Computed values

At the GGA-PBEsol level, Ba3As2N [P-62m] shows a softest optical mode frequency at q = 0 (negative if unstable) of -39.38 cm-1.

At the GGA-PBEsol level, monoclinic Ti3V2N4 [C2/m, monoclinic] shows a softest optical mode frequency at q = 0 (negative if unstable) of 191.2 cm-1.